DFT results

With PBEsol, we obtain for neutral Se_Te (site 3 of 3) in a sheet of Hf₃SSe₂Te₃ (27-atom cell) (remark: doubtful) a DOS within ~0.4 eV of EF of 0.171 states/eV per atom.